Simulation summary

At the DD-RSH-CAM level, Au$_\text{i}$ in zinc-blende GaSb [#216] shows a distance from the Au atom to its nearest neighbour, Ga (charge +1) of 2.59 Å, a distance from the Au atom to its nearest neighbour, Ga (charge 0) of 2.66 Å and a distance from the Au atom to its nearest neighbour, Ga (charge -1) of 2.65 Å.